First-principles data

With transition-state theory on ωB97M-V//r2SCAN+rVV10, we obtain for tetrakis(dimethylamido)molybdenum adsorbed on a-HfO2 (6.7 OH/nm²) (surface cell area 1.19 nm²) (remark: not checked against measurements; a structure isn't fully relaxed; one patch of a glass that a learned potential made) an Arrhenius activation energy Ea,des for desorption of the intact molecule, T = 250 °C of 1.54 eV, a log10 of the first-order rate constant for molecular desorption in s⁻¹ at 150 °C of 5.0, a log10 of the first-order rate constant for molecular desorption in s⁻¹ at 250 °C of 8.5, a log10 of the first-order rate constant for molecular desorption in s⁻¹ at 350 °C of 10.9 and a log10 of the first-order rate constant for molecular desorption in s⁻¹ at 450 °C of 12.6.